Calculated properties

clean ruthenium (0001) surface, reaction C8H17S* → C8H17* + S* at a full inhibitor layer of 1-octanethiol (bound by OctSH → C8H17S* + ½ H2; 5.7 per nm²), 1.57 nm² supercell / transition-state theory on rev-vdW-DF2//r2SCAN+rVV10 (remark: r2SCAN+rVV10 missed its lab check on layers' densities and losses; the products may lie far above their lowest places; with estimated vibrations) / decadic logarithm of the reverse reaction rate constant, k in s⁻¹, at 250 °C: 10.4
bare Cu(111), reaction [C8H17O3P]H* + RuO4 → [C8H17O3P]RuO3(OH)* at a full inhibitor layer of octylphosphonic acid (bound by OctPO3H2 → PC8H18O3* + ½ H2; 5.4 per nm²), less one molecule per cell,, 1.48 nm² cell / r2SCAN+rVV10 (remark: not checked against measurements; the reference layer relaxed to a lower form) / ΔE_rxn (separated reactants → adsorbed products): -2.85 eV
clean TiN(100), tricarbonyl(trimethylenemethane)ruthenium adsorbed on a full inhibitor layer of trimethoxy(phenyl)silane (bound by SiPh(OMe)3 → SiC8H11O2* + CH3O*; 1.1 per nm²), 1.78 nm² supercell / optB88-vdW//r2SCAN+rVV10 (remark: not checked against measurements; the adsorbed precursor has a lower state, perhaps behind a barrier) / molecular adsorption energy (negative if bound): -0.95 eV
clean platinum (111) surface, reaction C4H9S* + H2 → BuSH + H* at a full inhibitor layer of butanethiol (bound by BuSH → C4H9S* + ½ H2; 5.4 per nm²), 1.67 nm² supercell / RPBE//r2SCAN+rVV10 (remark: r2SCAN+rVV10 missed its lab check on layers' densities and losses; the reference surface relaxed to a lower form) / ΔE_rxn (separated reactants → adsorbed products): 0.94 eV / ΔE_r for non-interacting reactants going to non-interacting products: -0.76 eV / byproduct desorption energy, E_des: -1.70 eV
amorphous HfO2 with 6.7 OH per 100 Å² of surface, reaction [C7H5O2]* + HfCl4 → Cl* + [C7H5O2]HfCl3* at a full inhibitor layer of benzoic acid (bound by PhCOOH + OH* → C7H5O2* + H2O; 5.0 per nm²), less one molecule per cell,, 1.19 nm² periodic slab, gas held at 10 Pa / transition-state theory on ωB97M-V//r2SCAN+rVV10 (remark: not checked against measurements; an unconfirmed saddle; one patch of a glass that a learned potential made; with estimated vibrations) / log10 k_fwd (k_fwd in s⁻¹, adsorbed reactant) at 250 °C: 9.3
amorphous Al2O3 with 7.2 OH per 100 Å² of surface, reaction O-H* + InCp → O-In* + CpH (InCp = (cyclopentadienyl)indium) at a full inhibitor layer of (dimethylamino)trimethylsilane (bound by SiMe3(NMe2) + H* → SiC3H9* + C2H7N; 2.7 per nm²), less one molecule per cell,, 1.11 nm² periodic slab, gas held at 10 Pa / transition-state theory on rev-vdW-DF2//r2SCAN+rVV10 (remark: not checked against measurements; one patch of a glass that a learned potential made; the slab has a lower form; with estimated vibrations) / log10 of the net rate per site in s⁻¹ at 150 °C, for this reaction in the absence of competing ones: 1.0 / log10 of the net rate per site in s⁻¹ at 250 °C, for this reaction in the absence of competing ones: 0.8 / log10 of the net rate per site in s⁻¹ at 350 °C, for this reaction in the absence of competing ones: 0.7
model Ru native oxide: disordered RuO2 overlayer on Ru(0001), 3.8 OH per nm², reaction O-H* + Mo(NMe2)4 → O-Mo(NMe2)3* + HNMe2 (Mo(NMe2)4 = tetrakis(dimethylamido)molybdenum), 1.57 nm² supercell / r2SCAN+rVV10 (remark: not checked against measurements; one patch of a glass that a learned potential made) / ΔE_rxn (separated reactants → adsorbed products): -3.94 eV / ΔE_r for non-interacting reactants going to non-interacting products: -3.67 eV / overall energy change from isolated reactants to isolated products (with annealing of the surface): -3.81 eV / byproduct desorption energy, E_des: 0.28 eV
bare Co(0001), dicarbonyl(cyclopentadienyl)cobalt adsorbed on a full inhibitor layer of (dimethylamino)trimethylsilane (bound by SiMe3(NMe2) → SiC5H14N* + ½ H2; 2.0 per nm²), less one molecule per cell,, 1.47 nm² cell, gas at 10 Pa / transition-state theory on r2SCAN+rVV10 (remark: not checked against measurements; with estimated vibrations) / log10 of the equilibrium fractional coverage by the intact molecule at 250 °C, ignoring reactions: 0.0
clean tungsten (110) surface, reaction Hf(NMe2)4 → C8H23HfN4* + H* (by C-H scission; Hf(NMe2)4 = tetrakis(dimethylamido)hafnium) at a full inhibitor layer of FC6H4NH2 (bound by FC6H4NH2 → C6H5NF* + ½ H2; 2.7 per nm²), 1.48 nm² periodic slab, gas held at 10 Pa / transition-state theory on optB88-vdW//r2SCAN+rVV10 (remark: not checked against measurements; a product has no bond to the surface, and might desorb; other bonds change too; with estimated vibrations) / decadic logarithm of the reverse reaction rate constant, k in s⁻¹, at 250 °C: -1.2
Cl-terminated Si(100)-(2×1), one Cl per surface dimer atom, reaction Cl* + HfCp(NMe2)3 → NMe2* + Hf(C5H5)Cl(NMe2)2 (HfCp(NMe2)3 = (cyclopentadienyl)tris(dimethylamido)hafnium), 1.18 nm² periodic slab, gas held at 10 Pa / transition-state theory on rev-vdW-DF2//r2SCAN+rVV10 (remark: this method missed its lab check on sticking probabilities; a lower path may exist) / decadic logarithm of the reverse reaction rate constant, k in s⁻¹, at 250 °C: -6.8 / log10 of the probability of reaction per gas-surface collision at 250 °C: -15.8
Si-H/NH-terminated β-Si3N4(0001) (6.0 and 6.0 nm⁻², respectively), reaction Si-H* + MoCl5 → Si-Cl* + MoHCl4, 1.50 nm² periodic slab, gas held at 10 Pa / transition-state theory on rev-vdW-DF2//r2SCAN+rVV10 (remark: this method missed its lab check on sticking probabilities; with estimated vibrations) / decadic logarithm of the reverse reaction rate constant, k in s⁻¹, at 250 °C: 2.7 / log10 of the probability of reaction per gas-surface collision at 250 °C: -10.2
amorphous SiO2 with 4.1 OH per 100 Å² of surface, dicarbonyl(cyclopentadienyl)(ethyl)ruthenium adsorbed on a full inhibitor layer of acetic acid (bound by AcOH + OH* → C2H3O2* + H2O; 3.4 per nm²), 1.45 nm² supercell / transition-state theory on ωB97M-V//r2SCAN+rVV10 (remark: not checked against measurements; one patch of a glass that a learned potential made; the slab has a lower form; with estimated vibrations) / molecular desorption activation energy from the local Arrhenius slope at 250 °C: 0.68 eV / 150 °C rate constant for desorption as the intact molecule, as log10(k/s⁻¹): 9.9 / 250 °C rate constant for desorption as the intact molecule, as log10(k/s⁻¹): 11.4 / 350 °C rate constant for desorption as the intact molecule, as log10(k/s⁻¹): 12.5
hydroxylated wurtzite ZnO(0001) (5.6 bridging OH/nm²), MoCl5 adsorbed, 1.08 nm² supercell / r2SCAN+rVV10 (remark: not checked against measurements; includes a rearrangement of the surface; the polar slab has an unscreened field) / molecular adsorption energy (negative if bound): -4.81 eV
clean NiAl(110), reaction HfCp(NMe2)3 → C11H22HfN3* + H* (by C-H scission; HfCp(NMe2)3 = (cyclopentadienyl)tris(dimethylamido)hafnium), 0.92 nm² supercell / r2SCAN+rVV10 / d_TS(C–H) of the bond cleaved in the reaction: 1.47 Å / lower bound on ν_imag of the transition state: 744 1/cm / zero-point energy correction to the transition-state energy relative to the separated reactants: -0.09 eV
wurtzite CoO(0001) with 5.7 bridging OH per nm² (a model of cobalt's native oxide), reaction HfCl4 → HfCl3* + Cl* at a full inhibitor layer of (dimethylamino)trimethylsilane (bound by SiMe3(NMe2) + H* → SiC3H9* + C2H7N; 2.8 per nm²), less one molecule per cell,, 1.40 nm² cell / r2SCAN+rVV10 / reacting Hf-O distance at the transition state: 1.97 Å / reacting Cl-Co distance at the transition state: 2.25 Å / reacting Hf-Cl distance at the transition state: 3.58 Å
AlN(0001) (3 NH2 + 1 NH3 on every four surface Al atoms) with the surface product of N-H* + MoO2Br2 → N-MoO2Br* + HBr, reaction MoO2Br* + H2 → MoHO2* + HBr, 1.00 nm² supercell / optB88-vdW//r2SCAN+rVV10 (remark: not checked against measurements; the adsorbed by-product has given its proton to another atom; the polar slab has an unscreened field; the precursor's own reaction is doubtful) / ΔE_rxn (separated reactants → adsorbed products): 1.10 eV / byproduct desorption energy, E_des: 0.42 eV
wurtzite CoO(0001) with 5.7 bridging OH per nm², modelling native cobalt oxide, versus amorphous SiO2 with 4.1 OH per nm², initial uptake of bis(tert-butylimido)bis(dimethylamido)molybdenum with no inhibitor, precursor partial pressure 10 Pa / transition-state theory on optB88-vdW//r2SCAN+rVV10 (no better than guessing on published processes) (remark: r2SCAN+rVV10 missed its lab check on sticking probabilities; first steps on ideal surfaces, not a film's selectivity; one patch of a glass that a learned potential made; the slab has a lower form; this approach missed its lab check on selectivity; this method nearly closes the oxide's gap; uptake on SiO2 may be too high) / log10 of the uptake rate on oxidised Co over that on SiO2 at 150 °C: 0.0 / log10 of the uptake rate on oxidised Co over that on SiO2 at 250 °C: 0.0 / log10 of the uptake rate on oxidised Co over that on SiO2 at 350 °C: 0.0
uncovered cubic TaN(100) in a distorted form, reaction MoCl5 → MoCl4* + Cl* at a full inhibitor layer of bis(dimethylamino)dimethylsilane (bound by SiMe2(NMe2)2 → SiC4H12N* + C2H6N*; 1.3 per nm²), 1.54 nm² supercell / r2SCAN+rVV10 (remark: its electronic state is in doubt; the ideal slab's distortion is peculiar to this cell) / reacting Mo-Cl distance at the transition state: 3.50 Å / reacting Mo-Ta distance at the transition state: 3.20 Å / reacting Cl-Ta distance at the transition state: 2.57 Å
bare TiSi2 (C54) (001), reaction Ru(PhEt)(Et-chd) → C16H21Ru* + H* (by C-H scission, with further changes of bonds; Ru(PhEt)(Et-chd) = (1-ethyl-1,4-cyclohexadiene)(ethylbenzene)ruthenium), 1.57 nm² supercell / optB88-vdW//r2SCAN+rVV10 (remark: r2SCAN+rVV10 missed its lab check on barriers; a lower path may exist; crowded by its periodic images; other bonds change too; the slab has a lower form) / TS energy relative to separated reactants: -2.60 eV
clean molybdenum (110) surface, reaction MoF6 → MoF4* + F* + F* at a full inhibitor layer of (dimethylamino)trimethylsilane (bound by SiMe3(NMe2) → SiC5H14N* + ½ H2; 2.0 per nm²), less one molecule per cell,, 1.54 nm² supercell / rev-vdW-DF2//r2SCAN+rVV10 (remark: not checked against measurements; from a constrained structure, not a true saddle) / TS energy relative to separated reactants: -4.16 eV
amorphous InGaZnO4 with 6.9 OH per 100 Å² of surface, tetrakis(tert-butoxo)hafnium adsorbed, 2.33 nm² periodic slab, gas held at 10 Pa / transition-state theory on HSE06-D3(BJ)//r2SCAN+rVV10 (remark: not checked against measurements; includes a rearrangement of the surface; one patch of a glass that a learned potential made; the adsorbed molecule has a nearly broken bond; the slab has a lower form) / log10 of the equilibrium fractional coverage by the intact molecule at 250 °C, ignoring reactions: 0.0